DFT results

Calculations on a missing oxygen atom in hexagonal lanthana in P-3m1 (charge -2, spin 1, on the O site with 4 La at a mean 2.39 Å, about C3v symmetry, nucleus: La with 6 O at 2.37 to 2.85 Å, 3.75 Å from the atom with the most spin, mean of 3 alike) with r2SCAN on HSE06 geometries yield a net spin on the atom (in its Voronoi cell) of 0.179 electrons.

With ωB97M-V/SMD//B3LYP-D4, we obtain for the fifth transition state in the aqueous cleavage of the Si-N bond of Si(NH2)3-N(SiH3)2 (a cluster model of silicon nitride) by HF with acetic acid (3 further explicit waters, etchant at 1 mol/L, its parts already together, associative path; at this point: H transfer) a Si-N Wiberg bond order (bond to the leaving group) of 0.51, an intrinsic atomic orbital charge on the central Si of 1.74 e and an intrinsic atomic orbital charge on the leaving N of -1.22 e.

With harmonic transition-state theory on rev-vdW-DF2, we obtain for the surface step CHCHCO* + O* → CCHCO* + OH* on the (0001) face of ruthenium (remark: this method missed its lab check on barriers) a log10 of the forward rate constant in s⁻¹ (200 °C, per site at unit coverages) of -1.9, a log10 of the forward rate constant in s⁻¹ (300 °C, per site at unit coverages) of 0.8, a log10 of the forward rate constant in s⁻¹ (400 °C, per site at unit coverages) of 2.7 and a log10 of the backward rate constant in s⁻¹ (300 °C, per site at unit coverages) of 5.0.

With RPBE, we obtain for aluminum at the Σ11 (113)[1-10] symmetric tilt boundary of body-centered cubic Mo (areal solute density 1/0.99 nm⁻²) (remark: only its sign in r2SCAN was checked against measurements) a Rice-Wang change in the work of separation per solute atom (negative if embrittling) (solute at its most stable site on either fracture surface) of -0.54 eV.